First-principles data

PBE0 run on Sn3SiGe4 (P3m1), -3.6% biaxial strain in the (11-20) plane, other dimensions held (remark: doubtful: the step to a band edge, which was taken from another method's bands, may not hold here) finished: calculated band gap = 0.7 eV